Calculated properties

1. KLiS (space group P4/nmm), (100) surface, 17.1 Å film: TM computed Eg 2.49 eV
2. monoclinic MgZn6O7 (space group Cm, monoclinic): HSE06 hybrid DFT unit cell dimension a 14.06 Å, b 3.234 Å, lattice constant c 7.909 Å
3. trigonal W2TiMoTe8 (space group P3m1, trigonal), neutral V_Te defect (site 2 of 8), supercell size: 36 atoms, reference: pure elements: PET-OMat-S (machine-learned potential) (remark: doubtful: it includes the strain energy of another functional's geometry) formation energy E_f 2.09 eV
4. orthorhombic ZrTiAs2Se2 (space group Imm2, orthorhombic): r2SCAN meta-GGA atomic volume 19.4 Å³ per atom
5. monoclinic ScSbSeTe2 (space group C2/m, monoclinic), neutral V_Se defect (next to 6 Sc), simulation box of 30 atoms: r²SCAN+D3(BJ) average outward movement of the atoms coordinating the defect site 0.061 Å, largest atomic shift in the host crystal 0.097 Å
6. monoclinic Na5CuAs2 (space group C2/m, monoclinic): PET-OMat-S (machine-learned potential) atomic volume 23.1 Å³ per atom
7. (100)-oriented orthorhombic Pt2GeBi surface (space group Pbcm, orthorhombic), 7.8-Å-thick slab: GGA-PBEsol E_surf 0.62 J/m²
8. (001)-oriented orthorhombic TiSbTe surface (space group Immm, orthorhombic), 12.9-Å-thick slab: r2SCAN meta-GGA average nearest-neighbor distance 2.867 Å, slab thickness d between the centres of the outermost atoms 11.99 Å, shortest interatomic distance 2.815 Å
9. monoclinic ScBi2SbTe6 (space group Pm, monoclinic), 2D sheet, 2 monolayers: rVV10 (remark: doubtful) VBM depth below vacuum 5.53 eV
10. MgPb2Se3 (space group P-3m1), (10-10) surface, 3.6 Å film: HSE12 EA 3.44 eV
11. monoclinic NbW3S3Se5 (space group Pm, monoclinic), neutral V_S defect (site 2 of 3), simulation box of 24 atoms: MS-PBEl mean density of states in a window of roughly ±0.4 eV centred on EF 0.320 states/eV per atom
12. (11-20)-oriented trigonal CdGeTeO6 surface (space group P312, trigonal), 5.1-Å-thick slab: r2SCAN meta-GGA average nearest-neighbor distance 1.837 Å, slab thickness d between the centres of the outermost atoms 4.739 Å, shortest interatomic distance 1.682 Å
13. hexagonal ScPdP (space group P-62m, hexagonal): r²SCAN-L (remark: doubtful: it includes the strain energy of another functional's geometry) formation energy -1.22 eV per atom
14. orthorhombic ZrPtSi2 (space group Cmcm, orthorhombic): DFT-LDA mean density of states in a window of roughly ±0.4 eV centred on EF 0.257 states/eV per atom
15. BaO, (10-10) film, about 8 Å thick, with Pb for the outermost Ba: rev-vdW-DF2 VBM depth below vacuum 4.62 eV
16. Al5As3Sb2 (space group Cm), Sn substituting for Sb, 1 in 6: WC (remark: doubtful: the moment doesn't fit the electron count, so bands are partly filled on this k-mesh) net μ_spin per cell 0.667 μB, largest local magnetic moment (spin contribution) 0.197 μB
17. (001)-oriented α-cristobalite beryllium difluoride surface, 5.0-Å-thick slab: HSE06 hybrid DFT EA 1.79 eV
18. monoclinic Pt4Sn (space group C2/c, monoclinic), neutral Pt_Sn defect, simulation box of 30 atoms: DFT-LDA mean density of states in a window of roughly ±0.4 eV centred on EF 0.763 states/eV per atom
19. MgIr4 (space group I4/m), (110) surface, 12.9 Å film: r2SCAN meta-GGA computed Eg 0.00 eV
20. (001)-oriented orthorhombic TiMoAl4 surface (space group Imma, orthorhombic), 12.1-Å-thick slab: r2SCAN meta-GGA workfunction 4.28 eV
21. tetragonal HfIr5Al4 (space group P4/mmm, tetragonal): PET-OMat-S (machine-learned potential) arithmetic mean of the Voigt and Reuss shear moduli 107.5 GPa, modulus of elasticity (Hill average) 278.1 GPa, elastic constant C11 398.4 GPa, elastic constant C12 116.6 GPa, elastic constant C13 152.6 GPa, elastic constant C33 377.7 GPa
22. Ca3FeO4 (space group Pm-3m): GGA-PBEsol (remark: doubtful: the cell and its end members may not have kept one structure) energy of mixing ΔE_mix (reference states: CaO and FeO, both in space group Fm-3m) 91.24 meV per atom
23. tetragonal BaSr3Bi2S (space group I4mm, tetragonal): PET-OMat-S (machine-learned potential) θD^el 168.3 K
24. orthorhombic trinickel boride (Ni3B) (space group Cmcm, orthorhombic), (100) facet, 4.1-Å-thick slab: HSE06 hybrid DFT (remark: doubtful: it includes the strain energy of another functional's geometry) E_surf 2.63 J/m²
25. tetragonal La2AuSb4 (space group P-4m2, tetragonal), neutral Sb_Au defect, simulation box of 28 atoms: rSCAN mean density of states in a window of roughly ±0.4 eV centred on EF 0.375 states/eV per atom
26. tetragonal Pd3Ni3GeSi5 (space group P4mm, tetragonal), neutral V_Ge defect, simulation box of 48 atoms: r2SCAN meta-GGA mean density of states in a window of roughly ±0.4 eV centred on EF 0.251 states/eV per atom
27. CaS2O6, Sc_Ca defect in a sheet, 1 out of 4: MS1 EA 2.05 eV
28. TiTaW2 (space group Imm2), (010) surface, 9.0 Å film: GGA-PBEsol mean density of states in a window of roughly ±0.2 eV centred on EF 1.029 states/eV per atom
29. tetragonal Pd5SnTe2 (space group I4/mmm, tetragonal), 2D sheet, 1 layer thick: r²SCAN+D3(BJ) average nearest-neighbor distance 2.683 Å, vertical distance between the top and bottom atoms 7.369 Å, unit cell dimension a 4.010 Å
30. monoclinic ZrTiSe2Te2 (space group P2/m, monoclinic), 2D sheet, 1 layer thick: r²SCAN+D3(BJ) mean density of states in a window of roughly ±0.2 eV centred on EF 0.247 states/eV per atom
31. (100)-oriented tetragonal SrMgPd2Ga surface (space group I-4m2, tetragonal), 4.2-Å-thick slab: HSE06 hybrid DFT computed Eg 0.00 eV
32. kesterite-type copper zinc tin selenide, Cd_Sn defect, 1 out of 4: r²SCAN+rVV10 computed largest gap near EF 0.342 eV, computed E_LUMO − E_HOMO 0.000 eV [observed: undoped Cu2ZnSnSe4 (kesterite, I-4): band gap = 1.0 eV (approximate value)]